Simulation summary

bilayer Ruddlesden-Popper Mo2O7Sr3 / AM05+U / DOS near EF (about ±0.4 eV) 0.366 states/eV per atom
ScOs2 [P63/mmc], +1.5% uniaxial strain along [1-100] / DFT (PBE) / DOS near EF (about ±0.4 eV) 0.934 states/eV per atom
trigonal Mo3Se4Te4Ti [#156] / DFT-LDA / DOS near EF (about ±0.4 eV) 0.331 states/eV per atom
monoclinic NbO12Ti5 [#12], -1.6% (001) biaxial strain / GFN1-xTB (tight binding) (remark: doubtful: the average over energy may be far from the value at the Fermi level itself, and can even change the other way) / DOS near EF (about ±0.4 eV) 0.301 states/eV per atom
orthorhombic ordered TiTa0.5Nb0.5Al6 [#47], ε_[100] = -1%, uniaxial / DFT (r2SCAN) / DOS near EF (about ±0.4 eV) 0.280 states/eV per atom / total energy per atom referenced to zero strain 1.052 meV per atom / uniaxial stress (tension positive) -2.006 GPa
monoclinic Al3As3GaIn2N3 [#8] / DFT (PBEsol) / DOS near EF (about ±0.4 eV) 0.113 states/eV per atom
monoclinic Ge2MoNbSi6W2 [#6], -2% (001) biaxial strain / DFT (PBEsol) / DOS near EF (about ±0.4 eV) 0.232 states/eV per atom / total energy per atom referenced to zero strain 16.95 meV per atom / mean biaxial stress (tension positive) -9.914 GPa
hexagonal Ga3Hf3Ti2 [#193], ε_biax = +2.4% in the (0001) plane, all other strains zero / DFT-LDA (remark: doubtful: the average over energy may be far from the value at the Fermi level itself, and can even change the other way) / DOS near EF (about ±0.4 eV) 0.948 states/eV per atom
HfTi2VO8 [Pmmm] / DFT (PBEsol) / DOS near EF (about ±0.4 eV) 0.236 states/eV per atom / spin polarization P close to the Fermi level 92.85 % / highest spin moment of any atom 0.996 μ_B
tetragonal Al8Ru4Y [#139] / DFT (PBEsol) / DOS near EF (about ±0.4 eV) 0.717 states/eV per atom
monoclinic GePdPtSi [#8] / DFT (PBEsol) / DOS near EF (about ±0.4 eV) 0.260 states/eV per atom / total energy with respect to the Pm-ordered phase -7.280 meV per atom
Sc2TaNbN4 [P3m1] / DFT (r2SCAN) / DOS near EF (about ±0.4 eV) 0.106 states/eV per atom
orthorhombic IPdSb [#29] / r2SCAN+rVV10 / DOS near EF (about ±0.4 eV) 0.502 states/eV per atom
tetragonal N2NbZr [#123] / DFT (r2SCAN) / DOS near EF (about ±0.4 eV) 0.412 states/eV per atom
monoclinic HfN6Zr5 [#12] / AM05 / DOS near EF (about ±0.4 eV) 0.304 states/eV per atom
hexagonal S4Ta3 [#176] / WC (remark: doubtful) / DOS near EF (about ±0.4 eV) 0.356 states/eV per atom
trigonal C6Si5Ta [#156] / DFT (PBEsol) / DOS near EF (about ±0.4 eV) 0.154 states/eV per atom
tetragonal Ba3Hf2Te7 [#139] / r2SCAN+D3(BJ)-ATM / DOS near EF (about ±0.4 eV) 0.098 states/eV per atom
orthorhombic ordered WGe0.5Si1.5 [#39] / SCAN / DOS near EF (about ±0.4 eV) 0.111 states/eV per atom
monoclinic CoNi2RuSi8 [#10] / DFT-LDA / DOS near EF (about ±0.4 eV) 0.257 states/eV per atom
monoclinic B5InP6 [#8] / DFT-LDA / DOS near EF (about ±0.4 eV) 0.073 states/eV per atom
monoclinic MgMnN3Zn [#9] / DFT (PBE) / DOS near EF (about ±0.4 eV) 0.226 states/eV per atom / spin polarization P close to the Fermi level 15.84 % / highest spin moment of any atom 1.499 μ_B
monoclinic CrMn3O8 [#12], ε_[001] = +1.6%, uniaxial / optB88-vdW / DOS near EF (about ±0.4 eV) 0.316 states/eV per atom / spin polarization P close to the Fermi level -37.29 % / highest spin moment of any atom 2.473 μ_B
monoclinic BrMn2P [#8], fixed Mn2PCl cell / DFT (PBE) / DOS near EF (about ±0.4 eV) 0.455 states/eV per atom / highest spin moment of any atom 3.504 μ_B